Simulation summary

Within PBEsol on HSE06 geometries, the Nb-Y pair (Nb_Hf–Y_Hf) in monoclinic HfO₂ (charge +1, spin 1/2, about C1 symmetry, nucleus: Nb with 7 O at 1.88 to 2.24 Å, part of the defect, 3.71 Å from the atom with the most spin) (remark: not checked against measurements; the sign means little, as η is near 1) is found to have a ⁹³Nb quadrupolar coupling constant (C_Q) of -66.0 MHz.
The La-Nb pair (La_Zr–Nb_Zr) in monoclinic ZrO₂ (charge -1, spin 1/2, about C1 symmetry, nucleus: Nb with 7 O at 1.98 to 2.29 Å, part of the defect and with the most spin) was studied in DD-PBE0 on HSE06 geometries (remark: not checked against measurements), where its ⁹³Nb quadrupolar coupling constant (C_Q) equals -114 MHz.